Q: What does r²SCAN+rVV10 give for the (11-20) surface of NbSiC2 (R3m) (8.0 Å film) (remark: doubtful: it includes the strain energy of another functional's geometry)?
A: The γ_surf is 2.04 J/m^2.

Measurements on Cu (Fm-3m) find a mean surface energy of 1.725 J/m² (crystal-vapor).
Task: estimate the SevenNet-0 (machine-learned potential) result for the (001) surface of Cu (Fm-3m) (9.1 Å film).
Answer: γ_surf 1.49 J/m^2

Task: estimate the optB88-vdW result for the (010) surface of Cd2SnO4 (Pbam) (10.1 Å film).
Answer: γ_surf 1.17 J/m^2

Q: What does DFT-PBEsol give for ordered Si1.5Ge0.5C (100) (I-4m2, No. 119) (8.1 Å film)?
A: The γ_surf is 1.35 J/m^2.

Task: estimate the EAM (force field) result for the (110) surface of Fe3Co2Al (P4/mmm) (5.9 Å film).
Answer: γ_surf 1.63 J/m^2

Q: What does revPBE give for the (110) surface of Ti2VC2N (I4mm) (4.2 Å film) (remark: doubtful: it includes the strain energy of another functional's geometry)?
A: The γ_surf is 1.37 J/m^2.

Q: What does DFT-PBE give for PtCuSn2 (10-10) (P-3m1, No. 164) (14.2 Å film) (remark: doubtful: it includes the strain energy of another functional's geometry)?
A: The γ_surf is 0.81 J/m^2.

Q: What does PBE+D3(BJ) give for ordered Sn0.5Ge0.5O2 (010) (Cmmm, No. 65) (13.1 Å film) (remark: doubtful: it includes the strain energy of another functional's geometry)?
A: The γ_surf is 1.24 J/m^2.

Q: What does DFT-PBE give for CoSbO4 (100) (I-4m2, No. 119) (5.9 Å film)?
A: The γ_surf is 0.92 J/m^2.

Q: What does MEAM (force field) give for the (111) surface of L12 Ni3Pd (Pm-3m) (4.2 Å film)?
A: The γ_surf is 1.51 J/m^2.

Q: What does DFT-PBEsol give for the (11-20) surface of Ga2AlAsSb2 (P3m1) (4.2 Å film)?
A: The γ_surf is 0.48 J/m^2.

Q: What does DFT-PBEsol give for the (11-20) surface of Cd2AsBr (P3m1) (8.9 Å film)?
A: The γ_surf is 0.17 J/m^2.

Task: estimate the DFT (LDA) result for In2GaAs3 (11-20) (P3m1, No. 156) (10.7 Å film).
Answer: γ_surf 0.63 J/m^2

Task: estimate the DFT-PBE result for ordered Sc0.6In0.4N (100) (C2/m, No. 12) (4.7 Å film).
Answer: γ_surf 2.10 J/m^2

Task: estimate the DFT (LDA) result for the (10-10) surface of wurtzite AlP (P63mc) (10.0 Å film) (remark: doubtful: it includes the strain energy of another functional's geometry).
Answer: γ_surf 0.98 J/m^2

Task: estimate the DFT-r2SCAN result for Ga2CO (11-20) (R3m, No. 160) (4.9 Å film).
Answer: γ_surf 1.41 J/m^2

Q: What does DFT (LDA) give for PtPdGeSi (100) (Pmn21, No. 31) (3.6 Å film) (remark: doubtful: it includes the strain energy of another functional's geometry)?
A: The γ_surf is 1.31 J/m^2.

Task: estimate the PET-OMat-S+D3(BJ) (machine-learned potential) result for the (100) surface of ScInN2 (C2/m) (4.8 Å film).
Answer: γ_surf 2.38 J/m^2

Q: What does DFT-r2SCAN give for VW3 (010) (Cmmm, No. 65) (8.9 Å film)?
A: The γ_surf is 3.42 J/m^2.

Task: estimate the DFT-r2SCAN result for the (010) surface of FeB-type YNi (Pnma) (6.1 Å film) (remark: doubtful: it includes the strain energy of another functional's geometry).
Answer: γ_surf 1.39 J/m^2

Task: estimate the DFT-PBEsol result for Ga2AlAs2Sb (100) (Pmn21, No. 31) (8.2 Å film).
Answer: γ_surf 0.64 J/m^2

Task: estimate the DFT-PBEsol result for MnWSi2 (010) (Amm2, No. 38) (4.5 Å film) (remark: doubtful).
Answer: γ_surf 2.68 J/m^2

Experiment gives Fe2O3 (haematite, R-3c) a mean surface energy of 1.357 J/m² (surface free energy in vacuo).
Q: What does DFT-PBEsol give for Fe2O3 (0001) (R-3c, No. 167) (8.8 Å film)?
A: The γ_surf is 1.45 J/m^2.

Q: What does MACE-MPA-0 (machine-learned potential) give for rock-salt HfN (001) (13.5 Å film)?
A: The γ_surf is 1.38 J/m^2.